Q: What does r2SCAN give for In$_{10}$MgS$_{6}$Se$_{10}$ [R3m]?
A: The atomic volume is 25.9 Å^3/atom.

Q: What does r2SCAN give for Hg$_{3}$Nb$_{2}$Re$_{4}$Ti$_{4}$V$_{2}$ [Cmmm]?
A: The atomic volume is 16.6 Å^3/atom.

Q: What does r2SCAN give for LaRu$_{2}$Th [Pmmn]?
A: The atomic volume is 22.6 Å^3/atom.

Q: What does r2SCAN give for B$_{8}$Ho$_{5}$Si$_{2}$ [P4/mbm]?
A: The atomic volume is 13.8 Å^3/atom.